Simulation summary

Crystal  Symmetry  System  experiment  Functional  Remark  Result
monoclinic AuZn5 (001)  P21/m  11.3 Å film  -  r2SCAN+SOC  -  work function 4.61 eV
hexagonal zinc telluride  P63mc  Ge atom occupying a Zn lattice site (GeZn), 1 in 18  -  r2SCAN  -  substitutional energy 2.01 eV
trigonal Ba2NiF6  P-3m1  -  Ba2NiF6 (tetragonal, I4/mmm): ordered moment 1.9 μB (for Ni, 4.2 K)  HSE06  -  maximum local spin moment 1.790 Bohr magnetons
orthorhombic barium indate  -  P atom occupying an O lattice site (PO) (site 2 of 3), 1 in 20  -  HSE06  -  unit-cell edge length a 16.45 Å; b 6.411 Å; c 6.021 Å; mean dopant–neighbour distance over the 2 closest atoms 2.464 Å; ΔV/V (per-atom volumes) 4.028 %
tetragonal In6As5Sb  P-4m2  -  -  WC  -  E_f -0.17 eV per atom
orthorhombic MgSi2O5 (001)  Cmcm  14.4 Å film  -  r2SCAN  -  computed band gap 4.19 eV
cubic RhPtNiGa (110)  F-43m  8.4 Å film  -  PBEsol  -  net magnetic moment μ 0.26 μB/atom
monoclinic Ag2HgGeSe3Te (010)  Cm  12.6 Å film  -  LDA  -  computed lowest direct band-gap energy E_dir 0.499 eV
tetragonal WPt8 (001)  I4/mmm  5.8 Å film  -  optPBE-vdW  -  computed band gap 0.00 eV
orthorhombic Zn5CdSnO8  Immm  -  -  HSE06  -  atomic volume 11.3 Å^3/atom
monoclinic TaW5  C2/m  neutral W-on-Ta antisite defect (WTa), 36-atom cell, Ta-rich  -  HSE06  doubtful: it includes the strain energy of another functional's geometry  E_form 0.47 eV
tetragonal bismuth oxytelluride  I4/mmm  -  -  PBEsol  -  N(E) within ~0.4 eV of EF 0.073 states/eV per atom